First-principles data

[PW6B95-D3(BJ)//ωB97X-D3(BJ)] gas-phase reaction MoCl5 + cyclo[NHSiH2NHSiH2] → Mo(NHSiH2NHSiH2Cl)Cl4, second reactant: a molecular model of a silazane ring of two Si; surface modeled: silicon nitride (remark: not checked against measurements; a structure keeps a stray imaginary mode): activation enthalpy at 298 K (from separated reactants, doublet path) = -58.4 kJ/mol
[CCSD(T)//PBE0-D3(BJ)] the gas-phase reaction Si(nBu)(NMe2)3 → SiH(NMe2)3 + C4H8, C4H8: 1-butene (remark: not checked against measurements): activation enthalpy at 298 K (one step) = 339.0 kJ/mol
[r2SCAN-D4//PBE0-D3(BJ)] gas-phase reaction Al(Me-amd)Cl2 → Al(CH3)Cl2 + CH3NCNCH3, Me-amd: N,N'-dimethylacetamidinate (remark: the same calculation in ωB97M-V missed its lab check on main-group barriers; the saddle lies below the separated products; a bond opens before this saddle, over an unknown barrier): activation enthalpy at 298 K (one step) = 233.5 kJ/mol
[ωB97M-V//ωB97X-D3(BJ)] bimolecular gas-phase exchange MoF6 + SiCl4 → MoClF5 + SiCl3F (remark: not checked against measurements): activation enthalpy at 298 K (from separated reactants, singlet path) = 116.6 kJ/mol